Computed values

Crystal & System & Functional & Remark & Result \\
\hline
silanol-terminated SiO$_{2}$(101) in the α-cristobalite structure, α$_{OH}$ = 4.9 OH/nm² (single silanols only) & reaction O-SiMe3* + SiH2(NEt2)2 → O-SiH2(NEt2)* + SiMe3(NEt2) (inhibitor's displacement; following O-H* + SiMe3(NMe2) → O-SiMe3* + HNMe2; the grafted Si is bonded to one O of the surface), periodic surface cell, 1.63 nm² & r2SCAN+rVV10 & not checked against measurements; a higher saddle may lie on the way & activation energy with respect to the adsorbed reactant 2.38 eV; relative energy of the transition state (zero = separated reactants) 1.36 eV; E$_{a}$,rev (from adsorbed products) 1.97 eV; energetic span of the reaction path, desorption included (largest rise from any state to a later one) 2.38 eV \\
amorphous Si3N4 with 4.3 NH2 and 4.3 NH per nm², carrying the product of Ru(dmbd)(CO)3 → Ru(dmbd)(CO)2* + CO & reaction Ru(dmbd)(CO)2* + H2 → Ru(dmbd)(CO)(H2)* + CO (with the co-reactant's H-H bond parted), 1.16 nm² cell & r2SCAN+rVV10 & not checked against measurements; its edge-sharing tetrahedra may be unusually reactive; one patch of a glass that a learned potential made; the ligand could probably leave far faster unaided; the slab has a lower form & energy barrier with respect to the adsorbed state 2.04 eV; ΔE$_{TS}$ (vs. separated reactants) 1.96 eV \\
H-passivated Si(110) & reaction SnCl2(g) + H* → SnHCl2* (insertion in a surface bond) at a surface Si atom, slab area 1.25 nm² per cell & RPBE//r2SCAN+rVV10 & not checked against measurements & ΔE‡ relative to the adsorbed reactants 1.86 eV; transition state energy E$_{TS}$ referenced to the non-interacting reactants 1.94 eV; reverse activation energy 1.49 eV; largest energy rise from any state to any later state along the reaction coordinate 1.94 eV \\
otherwise H-covered 4H-SiC(0001) & reaction SiCl3CH3(g) → SiCl2CH3* + Cl* (dissociative adsorption) at two neighbouring top atoms (bare Si and bare Si), 0.98 nm² cell & RPBE//r2SCAN+rVV10 & r2SCAN+rVV10 missed its lab check on barriers; a spin crossing wasn't calculated; a structure isn't fully relaxed; its electronic state is in doubt & activation energy with respect to the adsorbed reactant 0.52 eV; overall barrier height, largest energy difference between any state and a later, higher one 0.69 eV \\
pristine (100) surface of TiN & reaction acetone → C3H6O* (in which its C bonds to the surface's N), simulation cell cross-section 1.16 nm² & RPBE//r2SCAN+rVV10 & r2SCAN+rVV10 missed its lab check on barriers & energy barrier with respect to the adsorbed state 0.81 eV; ΔE$_{TS}$ (vs. separated reactants) 0.82 eV \\
hydroxylated monoclinic HfO2(-111), with 2.3 terminal OH and 2.3 bridging OH per nm² & reaction O-Hf(NEtMe)3* + H2O → O-Hf(NEtMe)2(OH)* + HNEtMe (co-reactant's ligand exchange; following O-H* + Hf(NEtMe)4 → O-Hf(NEtMe)3* + HNEtMe; the grafted Hf is bonded to two O of the surface), 1.31 nm² cell & rev-vdW-DF2//r2SCAN+rVV10 & r2SCAN+rVV10 missed its lab check on barriers; a higher saddle may lie on the way; the barrier may be largely the molecule's release from another site & activation energy with respect to the adsorbed reactant 1.17 eV; relative energy of the transition state (zero = separated reactants) 0.01 eV; E$_{a}$,rev (from adsorbed products) 0.69 eV \\
OH/H-terminated GaN(10-10) (one OH per surface Ga, one H per surface N) & etch step *Ga + *NH + HCl(g) + H2O(g) → *Ga-Cl + *NH-H + H2O(g) (HCl splitting its H-Cl bond over Ga and NH, with H2O as the proton's relay), supercell cross-section 0.99 nm² & r2SCAN+rVV10 & not checked against measurements & reaction barrier measured from the adsorbed initial state 1.59 eV; transition state energy E$_{TS}$ referenced to the free reactants 0.46 eV; E$_{a}$,rev (from adsorbed products) 0.21 eV; overall reaction barrier, taken as the greatest climb from any state to a later one on the energy profile including desorption 1.95 eV \\
amorphous InGaZnO4 with 6.9 OH per nm² & reaction C4H9S* + H* → BuSH at a full inhibitor layer of butanethiol (bound by BuSH + OH* → C4H9S* + H2O; 5.2 per nm²), 1.16 nm² cell & rev-vdW-DF2//r2SCAN+rVV10 & r2SCAN+rVV10 missed its lab check on layers' densities and losses; one patch of a glass that a learned potential made; the slab has a lower form & kinetic barrier 1.13 eV; reaction energy excluding product desorption 0.99 eV; ΔE$_{rxn}$ (separated products) 1.81 eV; E$_{des}$ of the gaseous product 0.82 eV \\
clean ruthenium (0001) surface & reaction Mo(NtBu)2(NMe2)2 → Mo(NtBu)(NMe2)2* + NtBu* (Mo(NtBu)2(NMe2)2 = bis(tert-butylimido)bis(dimethylamido)molybdenum), simulation cell cross-section 1.57 nm² & rev-vdW-DF2//r2SCAN+rVV10 & r2SCAN+rVV10 missed its lab check on barriers; other bonds change too & energy barrier with respect to the adsorbed state 0.41 eV; ΔE$_{TS}$ (vs. separated reactants) -2.97 eV; largest on-path barrier, referenced to a local minimum along the path 0.51 eV \\
Cl/Si(001)-(2×1), Cl-covered everywhere but the reaction site & reaction Cl* + H* → HCl(g) (recombinative desorption) at the two atoms of one dimer (Si-Cl and Ge-H), periodic surface cell, 2.36 nm² & ωB97M-V//r2SCAN+rVV10 with a CCSD(T) cluster correction & r2SCAN+rVV10 missed its lab check on barriers & activation energy barrier (E$_{a}$) 2.25 eV; E$_{a}$,rev (from adsorbed products) 0.13 eV; energetic span of the reaction path, desorption included (largest rise from any state to a later one) 2.65 eV \\
clean copper (111) surface & reaction SiMe3(NHSiMe3) → SiMe3* + NHSiMe3* (SiMe3(NHSiMe3) = hexamethyldisilazane), simulation cell cross-section 0.88 nm² & optB88-vdW//r2SCAN+rVV10 & r2SCAN+rVV10 missed its lab check on barriers; crowded by its periodic images & energy barrier with respect to the adsorbed state 1.80 eV; ΔE$_{TS}$ (vs. separated reactants) 0.94 eV \\
bare W(110) & reaction Mo(PhEt)2 → C16H19Mo* + H* (by C-H scission; Mo(PhEt)2 = bis(ethylbenzene)molybdenum) at a full inhibitor layer of butanethiol (bound by BuSH → C4H9* + S* + ½ H2; 2.7 per nm²), less one molecule per cell,, 1.48 nm² cell & optB88-vdW//r2SCAN+rVV10 & not checked against measurements & energy barrier with respect to the adsorbed state 0.53 eV \\
H-terminated Ge(110) except at the reaction site & reaction SiH2Cl2(g) → SiHCl2* + H* (dissociative adsorption) at two bonded surface atoms (bare Ge and bare Ge), periodic surface cell, 1.36 nm² & HSE06-D3(BJ)//r2SCAN+rVV10 & r2SCAN+rVV10 missed its lab check on barriers & activation energy with respect to the adsorbed reactant 0.80 eV; relative energy of the transition state (zero = separated reactants) 0.25 eV; reverse activation energy 2.17 eV; overall barrier height, largest energy difference between any state and a later, higher one 0.80 eV \\
AlN(10-10), with one F on each top Al and one H on each top N & etch step *AlF + HF(g) → *AlF-F + H (on 1 N) (HF splitting its H-F bond), 0.93 nm² cell & r2SCAN+rVV10 & not checked against measurements; a higher saddle may lie on the way; the saddle covers only a later part of the step & reaction barrier measured from the adsorbed initial state 1.59 eV; transition state energy E$_{TS}$ referenced to the free reactants 1.02 eV \\
HfF$_{4}$ (100) & ligand transfer F* + TiCl4 → Cl* + TiFCl3, which hands Cl to a top Hf atom (originally bonded to 6 F), 1.52 nm^2 surface supercell & HSE06-D3(BJ)//r2SCAN+rVV10 & r2SCAN+rVV10 missed its lab check on barriers; a higher saddle may lie on the way; a lower path may exist; the saddle may be that of another motion & reaction barrier with respect to the adsorbed reactant 0.41 eV; apparent activation barrier relative to the separated reactants -0.57 eV; reverse activation barrier relative to the adsorbed products 0.06 eV; effective barrier including desorption, defined as the largest rise from any state to a later state 0.98 eV \\
amorphous Al2O3 with 7.2 OH per nm² & reaction FC6H4NH2 → C6H5FN* + H* (by N-H scission), 1.11 nm² cell & optB88-vdW//r2SCAN+rVV10 & r2SCAN+rVV10 missed its lab check on barriers; one patch of a glass that a learned potential made; the slab has a lower form & energy barrier with respect to the adsorbed state 1.18 eV; ΔE$_{TS}$ (vs. separated reactants) -0.33 eV \\
a-MoO$_{3}$ surface (4.1 OH nm⁻²) representing the native oxide of molybdenum & reaction SiMe3(NMe2) → SiMe3* + NMe2* (SiMe3(NMe2) = (dimethylamino)trimethylsilane), simulation cell cross-section 1.46 nm² & r2SCAN+rVV10 & this method missed its lab check on barriers; a lower, reacted state exists; an electron probably moves on adsorption; one patch of a glass that a learned potential made; the adsorbed molecule is an ion & energy barrier with respect to the adsorbed state 1.10 eV \\